First-principles data

As substituting for S (site 1 of 4) in WSSe (space group P3m1) (1 in 16) was studied in r2SCAN+D3(BJ)-ATM, where its substitution energy equals 2.01 eV.